Simulation summary

hexagonal CaAuP(10-12) (space group P63/mmc); r²SCAN; work function φ: 3.35 eV